DFT results

We ran HSE06@PBE on rhombohedral Hf1 Li8 O6 (R-3) (+1.6% biaxial strain in (0001), no Poisson relaxation) and found that its theoretical Eg^dir is 7.122 eV.

We ran PET-OMat-S (machine-learned potential) on tetragonal Ga1 Li4 Ni5 (P4/m) and found that its single-crystal elastic constant C44 is 70.76 GPa.